First-principles data

GaZr3O (Pnma) was studied in r2SCAN+rVV10, where its total magnetic moment per atom equals 0.00 μB/atom.
MgCrTiP3O12 (R3c) was studied in r2SCAN+U+rVV10 (remark: the magnetic order is undecided), where its total magnetic moment per atom equals 0.17 μB/atom.
Within r²SCAN, Li4CaP2 (R-3m) is found to have a total magnetic moment per atom of 0.00 μB/atom.
In2Au4Na (I4/mmm) was studied in r²SCAN, where its total magnetic moment per atom equals 0.00 μB/atom.
Within r²SCAN, Rh7La3As4 (C2/m) is found to have a total magnetic moment per atom of 0.00 μB/atom.
Mo8Y7KF48 (P-1) was studied in r2SCAN+U (remark: the magnetic order is undecided), where its total magnetic moment per atom equals 0.34 μB/atom.
Sc5Si2Sb2 (Cmce) was studied in r2SCAN+rVV10, where its total magnetic moment per atom equals 0.00 μB/atom.
ZnSrO2 (P3_121) was studied in r²SCAN, where its total magnetic moment per atom equals 0.00 μB/atom.
Within r²SCAN, Co7Mn9 (Pm-3m) is found to have a total magnetic moment per atom of 1.89 μB/atom.
Within r²SCAN, Al17O21N3 (P1) is found to have a total magnetic moment per atom of 0.00 μB/atom.
Within r2SCANh, TaCu16P15N32 (I-4) is found to have a total magnetic moment per atom of 0.00 μB/atom.
Au2CaO4 (I4_1/a) was studied in r²SCAN, where its total magnetic moment per atom equals 0.00 μB/atom.
Within HSE, PbTi2O6 (Pbcn) is found to have a total magnetic moment per atom of 0.00 μB/atom.
HgZnO2 (R-3m) was studied in r2SCANh, where its total magnetic moment per atom equals 0.00 μB/atom.
Within r²SCAN, Y4HfN5 (I4) is found to have a total magnetic moment per atom of 0.00 μB/atom.
Ag7Ca2 (Cmcm) was studied in r²SCAN, where its total magnetic moment per atom equals 0.00 μB/atom.
MgPo (F-43m) was studied in r2SCAN+rVV10, where its total magnetic moment per atom equals 0.00 μB/atom.
Within r2SCAN+rVV10, InZr2Sc (P4/mmm) is found to have a total magnetic moment per atom of 0.00 μB/atom.
Within r²SCAN, WSiO5 (Pnma) is found to have a total magnetic moment per atom of 0.00 μB/atom.
RhPb15K8Cs8Cl48 (P-1) was studied in r2SCAN+rVV10 (remark: the magnetic order is undecided), where its total magnetic moment per atom equals 0.01 μB/atom.
Within r2SCAN+rVV10, Bi5Sn2In5 (C2/m) is found to have a total magnetic moment per atom of 0.00 μB/atom.
perovskite CrLuO3 was studied in r2SCAN+U, where its total magnetic moment per atom equals 0.00 μB/atom.
Sr26BaO27 (Fm-3m) was studied in r2SCAN0, where its total magnetic moment per atom equals 0.00 μB/atom.
Nb3Ta2B6 (Cmmm) was studied in r²SCAN, where its total magnetic moment per atom equals 0.00 μB/atom.
NbZr7Pb8O24 (Pm-3m) was studied in r2SCANh, where its total magnetic moment per atom equals 0.00 μB/atom.
Ir3RuSm2 (P6_3/mmc) was studied in r²SCAN (remark: 4f moments left out), where its total magnetic moment per atom equals 0.00 μB/atom.
Ti11La24GeO60 (Pm) was studied in r²SCAN, where its total magnetic moment per atom equals 0.00 μB/atom.
Nb2PdIn (I4/mmm) was studied in r²SCAN, where its total magnetic moment per atom equals 0.00 μB/atom.
Within r²SCAN, PdP2 (C2/c) is found to have a total magnetic moment per atom of 0.00 μB/atom.
Sc18MnY8N27 (C2/m) was studied in r2SCANh (remark: the magnetic order is undecided), where its total magnetic moment per atom equals 0.07 μB/atom.
Within r²SCAN, Zr3La2Ge4 (P2_1/c) is found to have a total magnetic moment per atom of 0.10 μB/atom.
Within HSE, fergusonite NbPrO4 (remark: 4f moments left out) is found to have a total magnetic moment per atom of 0.00 μB/atom.